Computed values

formula  symmetry  method  E_form [eV atom⁻¹]
In3Sn  Pmmn  MS-B86bl  0.01
HfAs2  P4/nmm  OFR2  -0.81
HfTiNbIn  P4mm  MACE-MPA-0 (machine-learned potential)  -0.15
TiNbCr4  F-43m  PBEsol  -0.10
ZrRhPtAu  Pmmm  PET-OMAD-S (machine-learned potential)  -0.82
Cu2Ga2Se2TeS  C2  PBEsol  -0.43
Zr2Au  C2/m  PET-OMat-S (machine-learned potential)  -0.44
RbAuF6  R-3  r²SCAN+D3(BJ)-ATM  -1.72
Zr2TiPt3GeSi2  Imm2  r²SCAN  -1.10
Ga6P3SbAs2  Cm  PET-MAD-S 1.6 (machine-learned potential)  -0.40
ZrAuGe2  P4/nmm  SevenNet-l3i5 (machine-learned potential)  -0.47
LuRh2PtB  P4/mmm  PBEsol  -0.86